Computed values

According to r²SCAN, NaCeVO5 (C2/c) has a formation energy of -2.89 eV per atom.